Simulation summary

Calculations on rhombohedral Pb2Si3 (#166) with PET-OMAD-S (machine-learned potential) yield a shear modulus (Hill average) of 24.04 GPa, a Young's modulus (Hill average) of 62.36 GPa, an elastic constant C11 of 89.51 GPa, an elastic constant C12 of 35.05 GPa, an elastic constant C13 of 28.37 GPa and an elastic constant C33 of 98.78 GPa.
Calculations on orthorhombic Ge3O8Si (#47) with r2SCAN meta-GGA yield a shear modulus (Hill average) of 162.0 GPa, a Young's modulus (Hill average) of 403.8 GPa, a Poisson's ratio (Hill average) of 0.246, a longitudinal speed of sound in a polycrystal of 9.124 km/s and a transverse speed of sound in a polycrystal of 5.294 km/s.
Calculations on orthorhombic CdHg3S2Te2 (#38) with DFT (PBEsol) yield a shear modulus (Hill average) of 12.89 GPa, a Young's modulus (Hill average) of 35.56 GPa, a Poisson's ratio (Hill average) of 0.380, a longitudinal speed of sound in a polycrystal of 3.029 km/s, a transverse speed of sound in a polycrystal of 1.333 km/s and an elastic Debye temperature of 144.9 K.
With MACE-MPA-0+D3(BJ) (machine-learned potential), we obtain for monoclinic KO4Sr2Tl3 (#8) a shear modulus (Hill average) of 14.27 GPa, a Young's modulus (Hill average) of 37.66 GPa, a highest zone-centre vibration of the computed cell of 392.0 cm⁻¹, an energy of mixing from SrTl2O2 and SrK2O2 in the R-3m structure of -75.33 meV/atom, a Poisson's ratio (Hill average) of 0.320 and a longitudinal speed of sound in a polycrystal of 2.769 km/s.
Calculations on TaRhNi4 (F-43m) with SevenNet-0 (machine-learned potential) yield a shear modulus (Hill average) of 63.89 GPa, a Young's modulus (Hill average) of 175.2 GPa, an elastic constant C11 of 291.5 GPa, an elastic constant C12 of 193.3 GPa, an elastic constant C44 of 76.24 GPa and a Poisson's ratio (Hill average) of 0.371.
Calculations on Sr2AuP (R3m) with DFT (PBEsol) yield a shear modulus (Hill average) of 16.78 GPa, a Young's modulus (Hill average) of 43.31 GPa, an energy relative to the Fm-3m structure of 84.01 meV/atom, a Poisson's ratio (Hill average) of 0.290 and a longitudinal speed of sound in a polycrystal of 3.213 km/s.
With MACE-MPA-0 (machine-learned potential), we obtain for triclinic Gd5O12ScTe (#1) a shear modulus (Hill average) of 59.52 GPa, a Young's modulus (Hill average) of 155.3 GPa, a highest zone-centre vibration of the computed cell of 641.1 cm⁻¹, an energy of mixing from Gd6TeO12 and Sc6TeO12 in the R-3 structure of 9.859 meV/atom, a Poisson's ratio (Hill average) of 0.304 and a longitudinal speed of sound in a polycrystal of 5.441 km/s.
Calculations on tetragonal CdH5Rb3 (#140) with MACE-MPA-0 (machine-learned potential) yield a shear modulus (Hill average) of 11.36 GPa, a Young's modulus (Hill average) of 28.74 GPa, an elastic constant C11 of 32.72 GPa, an elastic constant C12 of 14.22 GPa, an elastic constant C13 of 14.05 GPa and an elastic constant C33 of 33.69 GPa.
With DFT (PBEsol), we obtain for monoclinic Ba2La2O2SSe2 (#12) a shear modulus (Hill average) of 24.17 GPa, a Young's modulus (Hill average) of 62.12 GPa, a highest zone-centre vibration of the computed cell of 520.2 cm⁻¹, an energy of mixing from Ba2La2O2S3 and Ba2La2O2Se3 in the C2/m structure of -14.43 meV/atom, a Poisson's ratio (Hill average) of 0.285 and a longitudinal speed of sound in a polycrystal of 3.831 km/s.
With DFT (PBEsol), we obtain for orthorhombic C4Si3Ti (#38) a shear modulus (Hill average) of 113.4 GPa, a Young's modulus (Hill average) of 287.0 GPa, a Poisson's ratio (Hill average) of 0.265, a longitudinal speed of sound in a polycrystal of 10.20 km/s and a transverse speed of sound in a polycrystal of 5.766 km/s.
Calculations on In4AlAs2Bi3 (Imm2) with PET-OMAD-S (machine-learned potential) yield a shear modulus (Hill average) of 17.05 GPa, a Young's modulus (Hill average) of 45.14 GPa, a Poisson's ratio (Hill average) of 0.324, a longitudinal speed of sound in a polycrystal of 3.186 km/s, a transverse speed of sound in a polycrystal of 1.626 km/s and an elastic Debye temperature of 169.9 K.
Calculations on trigonal MgO2Sr (#152) with rigid-ion Morse (force field) yield a shear modulus (Hill average) of 21.07 GPa, a Young's modulus (Hill average) of 58.00 GPa, an elastic constant C11 of 118.2 GPa, an elastic constant C12 of 79.53 GPa, an elastic constant C13 of 56.88 GPa and an elastic constant C33 of 95.11 GPa.
Calculations on monoclinic C4Si2TiV (#6) with PET-MAD-S 1.6 (machine-learned potential) yield a shear modulus (Hill average) of 99.99 GPa, a Young's modulus (Hill average) of 257.4 GPa, a highest zone-centre vibration of the computed cell of 796.7 cm⁻¹, an energy of mixing from TiSi3C4 and TiV3C4 in the Pmm2 structure of 56.12 meV/atom, a Poisson's ratio (Hill average) of 0.287 and a longitudinal speed of sound in a polycrystal of 9.462 km/s.
Calculations on Zr4Fe2Pt2Bi3Sb (C2) with PET-OMat-S (machine-learned potential) yield a shear modulus (Hill average) of 59.18 GPa, a Young's modulus (Hill average) of 153.4 GPa, a Poisson's ratio (Hill average) of 0.296, a longitudinal speed of sound in a polycrystal of 4.419 km/s, a transverse speed of sound in a polycrystal of 2.380 km/s and an elastic Debye temperature of 284.9 K.
Calculations on orthorhombic BiCdInMg (#47) with MACE-MPA-0 (machine-learned potential) (remark: doubtful: it relaxed to a cell whose proportions differ from the given one's by over 8%) yield a shear modulus (Hill average) of 8.21 GPa, a Young's modulus (Hill average) of 23.17 GPa, a Poisson's ratio (Hill average) of 0.411, a longitudinal speed of sound in a polycrystal of 2.720 km/s, a transverse speed of sound in a polycrystal of 1.059 km/s and an elastic Debye temperature of 120.5 K.
With PET-OMat-S (machine-learned potential), we obtain for monoclinic Au8BaCaSr2 (#12) a shear modulus (Hill average) of 12.39 GPa, a Young's modulus (Hill average) of 34.01 GPa, a highest zone-centre vibration of the computed cell of 135.8 cm⁻¹, a Poisson's ratio (Hill average) of 0.372, a longitudinal speed of sound in a polycrystal of 2.454 km/s and a transverse speed of sound in a polycrystal of 1.107 km/s.
Calculations on trigonal Mg2Se3Te3Zn4 (#156) with PET-OMAD-S (machine-learned potential) yield a shear modulus (Hill average) of 18.34 GPa, a Young's modulus (Hill average) of 48.88 GPa, an elastic constant C11 of 78.03 GPa, an elastic constant C12 of 35.51 GPa, an elastic constant C13 of 30.56 GPa and an elastic constant C33 of 88.68 GPa.
Calculations on monoclinic BaO3Pd (#12) with MACE-MPA-0 (machine-learned potential) yield a shear modulus (Hill average) of 25.83 GPa, a Young's modulus (Hill average) of 68.34 GPa, an energy relative to the P63mc structure of 12.75 meV/atom, a Poisson's ratio (Hill average) of 0.323, a longitudinal speed of sound in a polycrystal of 3.991 km/s and a transverse speed of sound in a polycrystal of 2.042 km/s.
With MACE-MPA-0 (machine-learned potential), we obtain for trigonal CsLaO8Te2 (#164) a shear modulus (Hill average) of 11.20 GPa, a Young's modulus (Hill average) of 27.52 GPa, an elastic constant C11 of 44.83 GPa, an elastic constant C12 of 22.78 GPa, an elastic constant C13 of 5.95 GPa and an elastic constant C33 of 17.72 GPa.
With PET-MAD-S 1.6 (machine-learned potential), we obtain for monoclinic As3BiCd2Si2 (#5) a shear modulus (Hill average) of 27.63 GPa, a Young's modulus (Hill average) of 71.35 GPa, a Poisson's ratio (Hill average) of 0.291, a longitudinal speed of sound in a polycrystal of 4.061 km/s, a transverse speed of sound in a polycrystal of 2.205 km/s and an elastic Debye temperature of 246.9 K.
Calculations on trigonal BaSi2SrZn2 (#164) with PET-OMat-S (machine-learned potential) yield a shear modulus (Hill average) of 33.93 GPa, a Young's modulus (Hill average) of 81.42 GPa, an elastic constant C11 of 103.3 GPa, an elastic constant C12 of 17.56 GPa, an elastic constant C13 of 24.90 GPa and an elastic constant C33 of 69.74 GPa.
Calculations on monoclinic CdMgS3SeZn2 (#8) with MACE-MPA-0+D3(BJ) (machine-learned potential) yield a shear modulus (Hill average) of 22.01 GPa, a Young's modulus (Hill average) of 59.34 GPa, a highest zone-centre vibration of the computed cell of 352.2 cm⁻¹, an energy of mixing from MgCdZn2Se4 and MgCdZn2S4 in the I-42m structure of 5.450 meV/atom, a Poisson's ratio (Hill average) of 0.348 and a longitudinal speed of sound in a polycrystal of 4.793 km/s.
With PET-OMat-S (machine-learned potential), we obtain for rhombohedral Co3MoSi4 (#146) a shear modulus (Hill average) of 86.94 GPa, a Young's modulus (Hill average) of 225.4 GPa, an elastic constant C11 of 297.9 GPa, an elastic constant C12 of 113.0 GPa, an elastic constant C13 of 135.9 GPa and an elastic constant C33 of 292.5 GPa.
Calculations on hexagonal PdScSn (#186) with DFT (PBEsol) yield a shear modulus (Hill average) of 35.07 GPa, a Young's modulus (Hill average) of 93.92 GPa, an elastic constant C11 of 193.5 GPa, an elastic constant C12 of 126.4 GPa, an elastic constant C13 of 74.65 GPa and an elastic constant C33 of 81.72 GPa.
With PET-OMat-S (machine-learned potential), we obtain for tetragonal S2Se2TeZn5 (#119) a shear modulus (Hill average) of 27.71 GPa, a Young's modulus (Hill average) of 71.53 GPa, an elastic constant C11 of 102.4 GPa, an elastic constant C12 of 24.62 GPa, an elastic constant C13 of 45.02 GPa and an elastic constant C33 of 78.42 GPa.
With PET-OMat-S (machine-learned potential), we obtain for orthorhombic LuP6Y3Zr2 (#38) a shear modulus (Hill average) of 63.40 GPa, a Young's modulus (Hill average) of 156.1 GPa, a highest zone-centre vibration of the computed cell of 324.6 cm⁻¹, an energy of mixing from Y2ZrP3 and Lu2ZrP3 in the I4/mmm structure of 2.639 meV/atom, a Poisson's ratio (Hill average) of 0.231 and a longitudinal speed of sound in a polycrystal of 5.811 km/s.
With PET-OMAD-S (machine-learned potential), we obtain for tetragonal Au2Mg3Zn (#123) a shear modulus (Hill average) of 29.81 GPa, a Young's modulus (Hill average) of 78.73 GPa, an elastic constant C11 of 88.59 GPa, an elastic constant C12 of 68.96 GPa, an elastic constant C13 of 62.95 GPa and an elastic constant C33 of 90.54 GPa.
Calculations on rock-salt SrS (Fm-3m) with PET-OMAD-S (machine-learned potential) yield a shear modulus (Hill average) of 32.16 GPa, a Young's modulus (Hill average) of 79.83 GPa, an elastic constant C11 of 117.0 GPa, an elastic constant C12 of 18.60 GPa, an elastic constant C44 of 24.03 GPa and a highest zone-centre vibration of the computed cell of 216.3 cm⁻¹.
With PET-OMAD-S+D3(BJ) (machine-learned potential), we obtain for Ag2HgSnSe2S2 (C2) a shear modulus (Hill average) of 11.76 GPa, a Young's modulus (Hill average) of 32.93 GPa, a highest zone-centre vibration of the computed cell of 331.8 cm⁻¹, an energy of mixing from Ag2HgSnS4 and Ag2HgSnSe4 in the I-42m structure of -1.384 meV/atom, a Poisson's ratio (Hill average) of 0.400 and a longitudinal speed of sound in a polycrystal of 3.318 km/s.
Calculations on Pb4CdTe5 (R-3m) with PET-OMAD-S (machine-learned potential) yield a shear modulus (Hill average) of 16.10 GPa, a Young's modulus (Hill average) of 42.89 GPa, an elastic constant C11 of 61.16 GPa, an elastic constant C12 of 32.23 GPa, an elastic constant C13 of 35.35 GPa and an elastic constant C33 of 55.10 GPa.
Calculations on orthorhombic AlN4Sc2Y (#65) with PET-OMat-S (machine-learned potential) yield a shear modulus (Hill average) of 118.9 GPa, a Young's modulus (Hill average) of 294.0 GPa, a Poisson's ratio (Hill average) of 0.237, a longitudinal speed of sound in a polycrystal of 8.568 km/s, a transverse speed of sound in a polycrystal of 5.033 km/s and an elastic Debye temperature of 734.1 K.
Calculations on CaSbN (P21/m) with HSE06 hybrid DFT yield a shear modulus (Hill average) of 31.65 GPa, a Young's modulus (Hill average) of 80.42 GPa, a Poisson's ratio (Hill average) of 0.271, a longitudinal speed of sound in a polycrystal of 4.627 km/s, a transverse speed of sound in a polycrystal of 2.595 km/s and an elastic Debye temperature of 313.1 K.